DFT results

Sc2SiO5 in Cmc21; MACE-MPA-0 (machine-learned potential); wavenumber of the lowest-lying optical phonon at the Brillouin zone centre (negative if imaginary): 96.85 cm⁻¹
Ba2NF in #166; PET-MAD-S 1.6 (machine-learned potential); ΔEf: -2.02 eV atom⁻¹